Calculated properties

Pb2MgF6 [P21] / r2SCAN+rVV10 / magnetic moment: 0.00 μB per atom
MgNi2H6 [Fd-3m] / r2SCAN / magnetic moment: 0.10 μB per atom
EuYBrF4 [I4/mmm] / r2SCAN / atomic volume: 18.6 Å³ per atom
HBr3 [P21] / HSE06 / theoretical band gap E_g: 3.13 eV
NaU3O8 [R-3] / r2SCAN+U / atomic volume: 12.9 Å³ per atom
Si2N2ICl [Pc] / PBE / formation energy: -0.94 eV per atom
NbSiSe4I4 [P-1] / HSE06 / theoretical lowest direct bandgap: 1.29 eV
La2Hf4O11 [R-3c] / r2SCANh / theoretical band gap E_g: 4.45 eV
PdTe2 [P-3m1] / r2SCAN+rVV10 / energy of exfoliation: 39.0 meV/Å^2
ZnFe3O6 [R3], transition: Curie / r2SCAN linear response / Curie-Weiss temperature from linear response: -983 K / spin-wave bandwidth (linear response): 160 meV
O4N3H9S2 [P1] / PBE+D3 / magnetic moment: 0.00 μB per atom
InSe [I-4] / vdW-DF3-opt2 / calculated density: 5.76 g/cm³ / E_compound − E_competing phases: 76 meV atom⁻¹ [expt.: InSe (rhombohedral, R3m): density 5.59 g/cm³]
full-Heusler Fe2TaAl [Fm-3m] / r2SCAN+rVV10 / atomic volume: 12.5 Å³ per atom
pyr-iron(III) fluoride / r2SCAN+U / theoretical lowest direct bandgap: 3.60 eV
LaBN [Cmcm] / r2SCAN / calculated density: 6.33 g/cm³ / E_compound − E_competing phases: 65 meV atom⁻¹ / crystal binding energy relative to isolated atoms: 6.19 eV per atom / electronic density of states at the Fermi level N(E_F): 0.27 per eV per atom
Cs2MnCl6 [Fm-3m] / r2SCAN+U+rVV10 / modulus of rigidity: 8 GPa / elastic modulus: 21 GPa
RbAlSiS4 [I-4] / r2SCAN, under hydrostatic pressure / bulk modulus from hydrostatic compression: 11 GPa
RbInO2 [R-3m] / r2SCAN / atomic volume: 15.5 Å³ per atom
Cu2InGaSe4 [I-4] / r2SCAN+rVV10 / formation energy: -0.55 eV per atom
Rb2Fe3S4 [Ibam] / r2SCAN / formation energy: -0.94 eV per atom
NaB2AsO6 [C2/c] / r2SCAN / magnetic moment: 0.00 μB per atom
calcite-type InBO3 [R-3c] / r2SCAN / calculated density: 5.49 g/cm³ / E_compound − E_competing phases: -90 meV atom⁻¹ / crystal binding energy relative to isolated atoms: 5.71 eV per atom
NaAg4Mn2Cl12 [P-1] / r2SCAN+U+rVV10 / atomic volume: 23.2 Å³ per atom
Na2LiAs [P63/mmc] / HSE06 / theoretical lowest direct bandgap: 1.14 eV